DFT (r2SCAN) run on CuAsO4 (C2/c) finished: rigidity modulus = 23 GPa, modulus of elasticity in tension = 56 GPa